DFT results

Calculations on a Fe-on-Co substitution (Fe_Co) in Co1 Pd5 (No. 155) (substituted fraction x = 1/4) with HSE06 hybrid DFT yield a density of states within about 0.4 eV of the Fermi energy of 0.593 states/eV per atom, a spin polarization near the Fermi level of -46.13 %, a total spin moment per cell of 15.78 μ_B and a maximum spin magnetic moment on a single atom of 3.866 μ_B.
Calculations on a Ge3 Ni2 O8(110) slab (No. 12) (thickness t = 14.6 Å) with DFT (PBEsol) yield an E_vac − E_VBM of 6.04 eV.
With DFT (PBEsol), we obtain for Cu1 Ga2 P1 Se2 (No. 119) a G_VRH of 36.08 GPa, a Young's modulus (Voigt–Reuss–Hill average) of 93.35 GPa, a c11 of 131.4 GPa, a c12 of 34.68 GPa, a c13 of 59.83 GPa and a c33 of 107.8 GPa.
Calculations on Re substituting for Co in Mn2CoAl (F-43m) (1 in 8) with DFT (PBEsol) (remark: doubtful) yield a substitutional energy of 1.23 eV.
With PBEsol+DMFT, we obtain for a Ni-on-Ga substitution (Ni_Ga) in hexagonal gallium(II) telluride (No. 194) (substituted fraction x = 1/16) a largest local d moment surviving at long times in the paramagnet of 0.287 μ_B and a maximum instantaneous local moment of a d shell of 0.976 μ_B.
Calculations on Eu1 K1 Na1 Nb1 O5 (No. 129) with DFT (PBEsol) yield a maximum spin magnetic moment on a single atom of 6.087 μ_B.
With DFT (PBEsol), we obtain for Cd1 Pb1 Se1 Sn2 Te3 (No. 47) (remark: doubtful: the cell and its end members may not have kept one structure) an energy relative to the composition-weighted average of PbCdSn₂Se₄ and PbCdSn₂Te₄ in their Pmmm forms of 13.25 meV atom⁻¹.
Calculations on a Hf-on-Ti substitution (Hf_Ti) in A15 Ti₃Au (substituted fraction x = 1/24) with r²SCAN+rVV10 yield a substitutional energy of 0.24 eV.
Calculations on a Co4 Ga5 Mn1(110) slab (No. 123) (thickness t = 5.9 Å) with MACE-MPA-0 (machine-learned potential) yield a specific surface energy of 1.43 J/m^2.
Calculations on a Mg1 Rh3 Y2(101̄0) slab (No. 164) (thickness t = 12.1 Å) with r2SCAN meta-GGA yield a mean nearest-neighbour (NN) spacing of 2.757 Å, a geometric slab thickness excluding atomic radii of 10.87 Å and a shortest interatomic contact of 2.645 Å.
Calculations on a Ca3 Mg4 Sc1(110) slab (No. 123) (thickness t = 5.3 Å) with MS-B86bl (remark: doubtful: it includes the strain energy of another functional's geometry) yield a specific surface energy of 0.62 J/m^2.
Calculations on Fe7 In1 N2 (No. 225) with BEEF-vdW yield a total magnetic moment per atom of 1.61 μB per atom.
With HSE06 hybrid DFT, we obtain for alpha-GaBr2 (Pnna) a theoretical bandgap of 4.00 eV.
Calculations on Al1 Ca1 Ga2 Pd4 (No. 166) with r2SCAN meta-GGA yield a density of states within about 0.2 eV of the Fermi energy of 0.374 states/eV per atom.
With HSE12s, we obtain for the (11-20) surface of MnFe3Ni (R3m) (4.8 Å film) (remark: doubtful) a work function Φ of 3.68 eV.
With r2SCAN meta-GGA, we obtain for Ag1 Co2 Sn4 (No. 166) a unit-cell parameter a of 4.170 Å, a cell parameter along the c axis of 27.25 Å, a crystallographic density Dx of 8.507 g/cm^3, a mean nearest-neighbour (NN) spacing of 2.618 Å and a shortest interatomic contact of 2.587 Å.
With r2SCAN meta-GGA, we obtain for Pd substituting for Cu in VCuGa2 (P4/mmm) (1 in 8) a unit-cell parameter a of 3.863 Å, a cell parameter along the c axis of 3.608 Å, an average nearest-neighbor distance at the 12-coordinate dopant site of 2.698 Å and a change in cell volume per atom of 0.934 %.
With DFT (PBEsol), we obtain for KBaBi (P63/mmc) a mean atomic volume of 39.3 A^3/atom.
Calculations on Ca1 Mg3 O12 (No. 5) with PBEsol+D3(BJ) (remark: doubtful: it includes the strain energy of another functional's geometry) yield a ΔHf of -1.40 eV per atom.
With r²SCAN+D3(BJ), we obtain for a P-on-As substitution (P_As) in monazite-type lanthanum arsenate (No. 14) (substituted fraction x = 1/4) (remark: doubtful: it includes the strain energy of another functional's geometry) a substitutional energy of -4.06 eV.
Calculations on CuAu-ordered copper indium sulfide (No. 115) with r²SCAN+SOC yield a theoretical max. energy gap near EF of 0.291 eV and a theoretical ε(lowest unoccupied) − ε(highest occupied) of 0.291 eV. In experiments on CuInS2 (chalcopyrite, I-42d), the band gap is 1.5 eV.
Calculations on a Cd-on-Al substitution (Cd_Al) (site 2 of 3) in Al3 In2 P5 (No. 8) (substituted fraction x = 1/9) with PET-OMAD-S (machine-learned potential) yield a substitutional energy of 1.52 eV.
Calculations on the (100) surface of BaAgCuSb2 (P4/nmm) (4.7 Å film) with HSE06 hybrid DFT yield a work function Φ of 3.74 eV.
With r2SCAN meta-GGA, we obtain for a Nb1 Sn2(001) slab (No. 139) (thickness t = 18.5 Å) a work function Φ of 3.98 eV.
With r2SCAN meta-GGA, we obtain for a Be-on-Al substitution (Be_Al) (site 1 of 2) in D022 niobium trialuminide (No. 139) (doped with 3.7% beryllium) a unit-cell parameter a of 3.819 Å, a cell parameter along the c axis of 8.578 Å, an average nearest-neighbor distance at the 12-coordinate dopant site of 2.783 Å and a change in cell volume per atom of -0.806 %.
Calculations on a N2 Sc2 Zr1(112̄0) slab (No. 166) (thickness t = 9.6 Å) with r²SCAN+SOC yield a work function Φ of 3.03 eV.
Calculations on Hf2CrRh (P4/mmm) with HSE06 hybrid DFT (remark: doubtful: it includes the strain energy of another functional's geometry) yield a ΔHf of -0.40 eV per atom.
With HISS, we obtain for a Ge3 Se2 Sn2 Te3(112̄0) slab (No. 160) (thickness t = 4.2 Å) a CBM depth below vacuum of 3.81 eV.
With r²SCAN+D4, we obtain for a 2D form of Al1 B7 N4 P4 (No. 8) (layer count 1) (remark: doubtful: it includes the strain energy of another functional's geometry) a ΔHf of -0.42 eV per atom.
Calculations on a neutral Ag-site vacancy (V_Ag) in Ag2 Pd9 Pt1 (No. 123) (24 atoms per supercell) with r2SCAN meta-GGA (remark: doubtful: the cell, or its vacuum, may be too small for this result) yield a mean outward NN displacement Δr around the defect of -0.047 Å.
With TASK, we obtain for a Re dopant on a Sn site in 2H-tin(IV) sulfide (P3̄m1) (1 in 9) a total spin moment per cell of 3 μ_B and a maximum spin magnetic moment on a single atom of 2.264 μ_B.
With HSE06 hybrid DFT, we obtain for TaNb2Mn3 (P4/mmm) a theoretical bandgap of 0.00 eV.